Simulation summary

Task: estimate the DFT-r2SCAN result for HgZnCd3Se4Te [#8].
Answer: avg. distance from Hg to its 4 NNs 2.681 Å and avg. distance from Zn to its 4 NNs 2.553 Å

Task: estimate the DFT-r2SCAN result for Hg2Cd3Se3Te2 [#8].
Answer: avg. distance from Hg to its 4 NNs 2.757 Å

Q: What does DFT-HSE06 give for CdHgZn2Te4 [Cm]?
A: The avg. distance from Hg to its 4 NNs is 2.829 Å and the avg. distance from Cd to its 4 NNs is 2.827 Å.

Task: estimate the DFT-r2SCAN result for Pb4CdHgS4Se2 [P1].
Answer: avg. distance from Hg to its 4 NNs 2.655 Å